First-principles data

MgLaNO (space group Pmc2_1), Al(Mg), site fraction 1/8; DFT-LDA; computed widest gap near the Fermi level 0.838 eV; computed gap between filled and empty levels 0.000 eV
InGaAl4Sb6 (space group Pm), Hg substituting for In, 1 in 4; HSE06 hybrid DFT; computed widest gap near the Fermi level 1.143 eV; computed gap between filled and empty levels 0.000 eV
Mg2Y3Au3Zn (010) surface (space group Amm2), 6.5 Å thick film; r2SCAN+SOC; density of states within about 0.2 eV of the Fermi level 0.860 states/eV per atom
HgGa2Po4 (101) surface (space group I-42m), 5.5 Å thick film; HISS+SOC; computed smallest direct gap 1.353 eV
Ba3Se2Po (10-10) surface (space group P-3m1), 12.3 Å thick film; DFT (PBEsol); surface energy 0.80 J/m2
Pd2CuAl (100) surface (space group I4/mmm), 12.0 Å thick film; DFT (PBEsol); work function 4.69 eV
PtSSe (space group R-3m), sheet, 2 layers; HSE06+D3; ionization potential 6.62 eV
Nb3WMo2 (space group Cmmm); r2SCAN meta-GGA; volume 16.7 Å³/atom
Sr2P (space group Fd-3m); MACE-MPA-0 (machine-learned potential); shear modulus (Hill average) 11.71 GPa; Young's modulus (Hill average) 29.68 GPa; elastic constant C11 34.13 GPa; elastic constant C12 14.83 GPa; elastic constant C44 13.33 GPa; Poisson's ratio (Hill average) 0.267
hexagonal Gd2O3 (space group P-3m1), (0001) surface, 5.8 Å film; DFT (PBEsol); largest spin moment on one atom 6.776 μB
MgCd2SnO4 (space group Amm2), Mg(i)^0, supercell of 32 atoms; DSH (remark: doubtful: a label or description may not fit the structure that was computed); computed widest gap near the Fermi level 0.581 eV
CoNi (space group C2/m), (001) surface, 3.8 Å film; MACE-MPA-0 (machine-learned potential); surface energy 2.17 J/m2